Calculated properties

Q: What does PBEsol+SOC give for tetragonal In$_{5}$YZn in No. 123?
A: The electronic density of states near the Fermi level (within about 0.2 eV) is 0.415 states/eV per atom.

Task: estimate the DFT-HSE06 result for tetragonal AgPd$_{3}$Ta$_{2}$ in No. 99.
Answer: electronic density of states near the Fermi level (within about 0.2 eV) 0.475 states/eV per atom

Q: What does revTPSS give for trigonal PdZn$_{2}$ in No. 164?
A: The electronic density of states near the Fermi level (within about 0.2 eV) is 0.343 states/eV per atom and the mean magnitude of the group velocity on the Fermi surface is 8.602 10⁵ m/s.

Q: What does optB88-vdW give for rhombohedral Cl$_{2}$K$_{5}$N in No. 166?
A: The electronic density of states near the Fermi level (within about 0.2 eV) is 0.468 states/eV per atom.